Simulation summary

formula  space group  functional  remark  E_form [eV atom⁻¹]
ordered Al0.5Sc0.5N  #12  r2SCAN+SOC  -  -1.7
Cl4CuGa  #82  LDA  doubtful: it includes the strain energy of another functional's geometry  -1.1
ordered Ga0.25Al0.75P0.5As0.5  #160  PBEsol  -  -0.5
HgPb3STe3  #160  PET-OMAD-S (machine-learned potential)  -  -0.3
Cu2NiI4  I-42m  WC  doubtful: it includes the strain energy of another functional's geometry  -0.3
KLiNaTe4V  #82  PBEsol  -  -0.6
chalcopyrite AlCuS2  -  HSE06  -  -1.0
GeHf  #63  LDA  doubtful: it includes the strain energy of another functional's geometry  -0.7
KPbIrH6  F-43m  r²SCAN  -  -0.2
Mg2PbS2Se  #36  r²SCAN  -  -1.2
AgCl6Cs2Ir  #164  PET-OMat-S (machine-learned potential)  -  -1.3
CoIn2Ni  #123  HSE06  doubtful: the cell isn't fully relaxed  -0.1
LaOsSc  #129  rSCAN  -  -0.3
Co2Ga2InMn  #139  SevenNet-l3i5 (machine-learned potential)  -  -0.1
ordered KSbS0.5TeSe0.5  #1  MS-B86bl  -  -0.6
In3NaP2Te2  #115  r²SCAN  -  -0.5
AsIn3P2  #8  PET-MAD-S 1.6+D3(BJ) (machine-learned potential)  -  -0.4
CsLiMgO2  #12  PBEsol+D3(BJ)  doubtful: it includes the strain energy of another functional's geometry  -2.1
Ba2S4Si  #11  r2SCAN+SOC  -  -1.9
B4InP5  #160  PET-OMat-S (machine-learned potential)  -  -0.2
NiRhY  #187  HSE06  -  -0.6
AlCuTi2  #47  HSE06  doubtful: it includes the strain energy of another functional's geometry  -0.2
ordered Mg0.2Hg0.6Zn0.2Te  #160  PET-OMAD-S (machine-learned potential)  -  -0.3
CoCs2Ni2S4  #69  r²SCAN  -  -0.9